First-principles data

an S vacancy with added F near the interface of amorphous Al2O3 on monolayer MoS2, 1.5 Å into the monolayer MoS2 from interface 1 by HISS (remark: one site in one model; shallow levels aren't counted) => stable charge with the Fermi level at the VBM of monolayer MoS2 1 e, stable charge with the Fermi level at the CBM of monolayer MoS2 -1 e